Computed values

According to DFT-LDA, tetragonal OsO₂ [P4₂/mnm] has a DOS within ~0.2 eV of EF of 0.510 states/eV per atom.